An O atom (in OH; bonded to H, and to C of the surface; donating an H bond to O) of reacted atomic O (turned into OH (with H from the slab, on C)) on α-cristobalite SiO2(101) slab carrying 4.9 OCH3 per nm² of surface (0.61 nm⁻² coverage) was studied in r2SCAN ΔSCF on r2SCAN+rVV10 geometries (remark: its lab check passed, but had no case like this; other products may be lower), where its EB(O 1s) (adsorbate-free surface E_vac = 0, calibrated to one experimental line) equals 537.23 eV, its O 1s binding energy shift relative to the substrate peak equals 0.38 eV, its O 1s XPS shift due to initial-state effects, measured from the substrate's own peak equals -0.26 eV and its final-state component of the O 1s CLS (referenced to the substrate line) equals 0.64 eV.
Within HSE06 ΔSCF on r2SCAN+rVV10 geometries, an O atom (bonded to H and C; donating an H bond to F) of intact adsorbed EtCOOH on fluorinated monoclinic HfO2(-111), with 18.3 F per nm² (coverage 0.76 per nm²) (remark: its lab check passed, but had no case like this; the surface is metastable, as it has a lower form; a bond of the surface opens) is found to have an EB(O 1s) (adsorbate-free surface E_vac = 0, calibrated to one experimental line) of 540.48 eV and an O 1s binding energy shift relative to the substrate peak of 2.53 eV.
An O atom (in C9H17N2O3Zr; bonded to C and O, and to Zr of the surface) of the adsorbed product of the step O-Zr(C5H5)(NMe2)2* + O3 → O-Zr(C5H5)(NMe2)(NMeCH2-OOOH)* (earlier: ZrCp(NMe2)3 binds at O-H and loses NMe2 as HNMe2) on surface-hydroxylated m-ZrO2(-111) (4.5 OH_br/nm²) (0.75 nm⁻² coverage) was studied in r2SCAN ΔSCF on r2SCAN+rVV10 geometries (remark: its lab check passed, but had no case like this; the product may have lower forms; less sure, as electrons probably drifted into a level that the hole pulls down), where its EB(O 1s) (adsorbate-free surface E_vac = 0, calibrated to one experimental line) equals 537.98 eV, its O 1s binding energy shift relative to the substrate peak equals 3.32 eV and its final-state component of the O 1s CLS (referenced to the substrate line) equals 0.27 eV.